DFT results

Compound; System; Theory; Remark; Result
bare Cu(111); "reaction [C4H9S]* + Hf(NEtMe)4 → NEtMe* + [C4H9S]Hf(NEtMe)3* (Hf(NEtMe)4 = tetrakis(ethylmethylamido)hafnium) at a full inhibitor layer of butanethiol (bound by BuSH → C4H9S* + ½ H2; 6.1 per nm²), less one molecule per cell,, 1.48 nm² cell"; optB88-vdW//r²SCAN+rVV10; "not checked against measurements; a product has no bond to the surface, and might desorb; a surface atom is drawn up, over an unknown barrier; the separated products may be too high"; reaction energy between isolated reactants and isolated products 3.24 eV
reaction MoH2(Cp)* → MoH2* + (Cp)* on Mo(110); -; RPBE//rev-vdW-DF2; this method puts whole depositions too far uphill; reaction energy with each species adsorbed separately 0.55 eV
bare C54-TiSi2(001) slab; "reaction [C4H9S]* + MoO2Cl2 → Cl* + [C4H9S]MoO2Cl at a full inhibitor layer of butanethiol (bound by BuSH → C4H9S* + H*; 5.1 per nm²), 1.57 nm² cell"; r²SCAN+rVV10; "not checked against measurements; the slab has a lower form"; reaction energy between isolated reactants and isolated products 0.35 eV
dissociation of adsorbed CH3C(CH2)NCCH2 into CH3C(CH)NCCH2* and H* on Si-terminated CoSi2(111); -; rev-vdW-DF2; not checked against measurements; reaction energy with each species adsorbed separately -0.21 eV